Simulation summary

formula & symmetry & theory & remark & result \\
\hline
C$_{2}$H$_{5}$ClCuO$_{4}$ & P2$_{1}$/c & r2SCAN+rVV10 & - & mean Bader basin volume (Cu) 10.5 Å³; mean Bader basin volume (H) 3.3 Å³; mean Bader basin volume (C) 6.1 Å³; mean Bader basin volume (O) 15.2 Å³; mean Bader basin volume (Cl) 28.9 Å³ \\
Ni$_{3}$Y$_{4}$Si & Pmm2 & DFT-r2SCAN & - & reflectance (450 nm) 50 %; reflectance (550 nm) 59 %; reflectance (633 nm) 58 %; reflectance (650 nm) 59 % \\
heterogenite (CoO$_{2}$H) & R-3m & r2SCAN+U shifted to the HSE06 gap & - & onset of direct absorption at 1 per μm 4.19 eV; calculated onset above band gap 0.15 eV; onset of direct absorption at 10 per μm 4.38 eV; direct absorption at 589 nm 0.00 per μm; efficiency of an ideal solar cell 0.5 μm thick by direct absorption 0.0 % \\
Al$_{2}$CuTa & P4/mmm & DFT-r2SCAN & metallic, and in good metals electrons carry most of the heat & electronic thermal conductivity by Wiedemann Franz at 300 K 98 W/(m K); bulk over shear modulus 1.58; longitudinal sound speed 5.82 km/s; transverse sound speed 3.41 km/s; mean sound speed 3.78 km/s; Debye temperature 460 K; minimum lattice thermal conductivity 1.2 W/(m K) \\
GaIn$_{2}$Au$_{4}$ & Cmcm & DFT-r2SCAN & - & quadrupole coupling size (Ga) 42.5 MHz; highest NQR line (Ga) 24.4 MHz \\
HgTlCsS$_{2}$ & P2/c & r2SCAN+rVV10 & - & mean Bader charge (Cs) 0.82 e; mean Bader charge (Tl) 0.46 e; mean Bader charge (Hg) 0.41 e; mean Bader charge (S) -0.85 e \\
AgBaP & P-6m2 & r2SCAN+rVV10 & - & electrons per atom (filled shells, Ba 5p) 6.0; band centre from the valence band top (filled shells, Ba 5p) -13.91 eV; electrons per atom (filled shells, Ag 4d) 9.8; band centre from the valence band top (filled shells, Ag 4d) -5.39 eV; electrons per atom (filled shells, P 3p) 4.6; band centre from the valence band top (filled shells, P 3p) -2.54 eV \\
SnLaSe & I4/mmm & r2SCAN+rVV10 & - & field gradient Vzz (Se) -4.58 ×10²¹ V/m²; field gradient's asymmetry (Se) 0.00 \\